DFT results

crystal; symmetry; system; functional; remark; a_iso for molybdenum-95 [MHz]; molybdenum-95 axial hyperfine coupling b (A∥ = a + 2b) [MHz]
bixbyite indium sesquioxide; Ia3̄, #206; Mo–Ga defect pair (Mo_In–Ga_In), charge +1, spin 1, on the In site with 6 O at a mean 2.18 Å and the In site with 6 O at a mean 2.19 Å, about C1 symmetry, nucleus: Mo with 6 O at 2.00 to 2.17 Å, part of the defect and with the most spin; PBEsol on HSE06 geometries; "transition-metal guests' couplings missed their lab check; not a gapped ground state in this method; the orbital term is left out, and may be large"; 44.1; -8.25
α-Al2O3; R-3c; interstitial Mo, charge +1, spin 1/2, about Ci symmetry, nucleus: Mo with 6 O at 2.12 to 2.14 Å and 2 Al at 2.26 Å, part of the defect and with the most spin; HSE06 hybrid DFT; "transition-metal guests' couplings missed their lab check; the orbital term is left out, and may be large"; 101; -22.9
monoclinic zirconium oxide; -; Mo replacing Zr (Mo_Zr), charge +1, spin 1/2, about C1 symmetry, nucleus: Mo with 7 O at 1.88 to 2.31 Å, part of the defect and with the most spin; PBEsol on HSE06 geometries; "transition-metal guests' couplings missed their lab check; the orbital term is left out, and may be large"; 57.1; -32.4